First-principles data

| Compound | Symmetry | System | Method | Remark | Result |
|---|---|---|---|---|---|
| orthorhombic Mg2Ca2OF6 | Pmmn, No. 59 | - | DFT (PBEsol) | - | theoretical band gap 4.62 eV |
| Si2GeSn | P-4m2 | - | r2SCAN meta-GGA | - | lowest optical-branch frequency at the BZ center (negative for an imaginary mode) 86.10 cm⁻¹ |
| orthorhombic Ti2ZrBa3O9 | Pmm2, No. 25 | uniaxial strain ε = -1% along [001] | DFT (PBEsol) | - | cell length a 4.061 angstrom; lattice constant b 12.06 angstrom; c lattice constant 4.086 angstrom; mass per unit volume 6.166 g/cm³; avg. NN distance r_NN 2.115 angstrom; shortest Ti–neighbor distance in the first coordination shell 1.838 angstrom |
| SnPb3C2Ge2 | Pmm2 | - | MACE-MPA-0 (machine-learned potential) | - | K_0 59 GPa |
| CoFe7B4 | Cmm2 | - | vdW-DF-cx | - | density of electronic states g(E) within roughly 0.4 eV on either side of the Fermi level 0.859 states/eV per atom; DOS spin polarization near E_F -9.42 %; largest on-site spin moment 1.779 μ_B |
| rock salt hafnium mononitride | Fm-3m, No. 225 | under biaxial strain of -1% in the (001) plane | PET-OMat-S (machine-learned potential) | without LO-TO splitting | top zone-centre optical mode 501 cm⁻¹ |
| monoclinic MoZrO5 | Pm, No. 6 | under biaxial strain of +0.5% in the (010) plane | CHGNet 0.3.0+D3(BJ) (machine-learned potential) | - | V/N 14.0 Å3/atom |
| orthorhombic CdHg2STe2 | Imm2, No. 44 | - | DFT (PBE) | - | E_f -0.33 eV atom⁻¹ |
| monoclinic Ni4GeSi3 | Pm, No. 6 | - | optB88-vdW | - | density of electronic states g(E) within roughly 0.2 eV on either side of the Fermi level 0.266 states/eV per atom |
| hexagonal Ga2SeS | P-6m2, No. 187 | P-6m2 ordering, 33% unlike pairs | PBE+D3(BJ) | - | theoretical band gap 1.00 eV |
| orthorhombic SnSi11 | C222, No. 21 | - | r2SCAN meta-GGA | - | E_f 0.47 eV atom⁻¹ |
| tetragonal WTiO5 | I4mm, No. 107 | external pressure of 12 GPa | DFT (PBE) | - | V/N 16.1 Å3/atom |